Calculated properties

| crystal | case | theory | remark | result |
|---|---|---|---|---|
| corundum (aluminum(III) oxide) | magnesium dopant on an aluminum site next to a magnesium dopant on an aluminum site, charge -1, spin 1/2, about C1 symmetry, nucleus: Al with 6 O at 1.83 to 2.01 Å, 1.83 Å from the atom with the most spin | PBEsol on HSE06 geometries | - | ²⁷Al quadrupolar coupling constant 3.45 MHz; local spin population from Voronoi analysis -0.004 electrons |
| reaction Al(iPr-amd)(C2H5)* → Al(iPr-amd)* + C2H5* on Al/Cu-terminated θ-CuAl2(101) | iPr-amd: N,N'-diisopropylacetamidinate | rev-vdW-DF2 | this method puts whole depositions too far uphill | ΔE of reaction with adsorbates at infinite separation 0.31 eV |
| F/SiO2(101) (α-cristobalite, F coverage 4.9 nm⁻²) | recoil ejection of F from the surface, kick 50° from the outward normal at a random open azimuth to the outermost F, which has 1 F-Si bond to the surface, 1.63 nm² cell at 0 K | HSE06 on r2SCAN geometries | not checked against measurements | energy required to fully detach neutral F without re-optimisation of any atomic positions 6.93 eV |
| zinc blende GaN co-doped with 16.7% Be and 16.7% Ti on the cation sites | fully relaxed Ga32Be8Ti8N48 supercell, one special quasi-random structure | DFT-r2SCAN | not checked against measurements | a 4.435 angstrom |
| the gas-phase protolysis Ga(CH3)3 + HBr → Ga(CH3)2Br + CH4 | - | CCSD(T)//ωB97X-D3(BJ) | - | ΔHr(T = 298 K) -158.0 kJ mol⁻¹ |
| a bilayer of GaSe-type GaInSe2 (Se-Ga-In-Se from the bottom) sliding from AbbA BccB to AbbA CaaC stacking | sites lettered from the bottom, anions in capitals | DFT (LDA) | not checked against measurements | unit-cell parameter frozen at the single-layer value 3.823 angstrom; change in the electrostatic potential discontinuity, top-side minus bottom-side vacuum 47.1 mV; switchable P_2D (half the absolute change in vertical dipole per area) 0.209 pC/m; sliding barrier (out of AbbA BccB stacking) 20.12 meV per unit cell; sliding barrier per area (out of AbbA BccB stacking) 1.590 meV/Å²; sliding barrier (out of AbbA CaaC stacking) 14.88 meV per unit cell |
| homogeneous gas reaction in which PtH(CH3)(CO)2 and AlH3 swap ligands to yield PtH2(CO)2 and AlH2(CH3) | - | r2SCAN-D4 on a saddle from the learned potential OrbMol-v2 | not checked against measurements; DFT didn't confirm this saddle | Eel(TS) − ΣE_el(isolated reactants) for the singlet path -60.8 kJ mol⁻¹ |
| orthorhombic (Pca2_1) Hf0.5Zr0.5O2(001) ferroelectric capacitor with Ti-terminated TiN(111) electrodes at zero bias | 8 cation planes thick, ordered alloy, rock-salt TiN strained to fit the film, abrupt single-domain model, polarization counted from cubic fluorite, with W in place of the metal of the electrode's first plane at its top interface, at the bottom electrode | LDA on r2SCAN+rVV10 geometries | the same calculation in r2SCAN+rVV10 missed its lab check; includes any change in the interface's bonding | electron barrier change ΔΦn upon polarization switching (away from the electrode minus toward it) 0.47 eV |